Calculated properties

Crystal  Method  Remark  Result
β-Al0.75Ga1.25O3/β-AlIn0.25Ga0.75O3, strained to β-Ga2O3 (001)  a dielectric-dependent hybrid+SOC  this method failed a lab check: barrier for holes  valence band offset (β-Al0.75Ga1.25O3 relative to β-AlIn0.25Ga0.75O3) 0.0961 eV
SrZrO3/PbZr0.75Ti0.25O3, strained to SrZrO3 (001)  a dielectric-dependent hybrid+SOC  -  valence band offset (SrZrO3 relative to PbZr0.75Ti0.25O3) -1.34 eV; theoretical energy gap of SrZrO3 5.93 eV; theoretical energy gap of PbZr0.75Ti0.25O3 3.23 eV